DFT results

## P_ad on the Ni/Si-terminated (111) facet of NiSi
rev-vdW-DF2 results
minimum adsorbate–surface P–Si distance: 2.33 Å
minimum adsorbate–surface P–Ni distance: 2.50 Å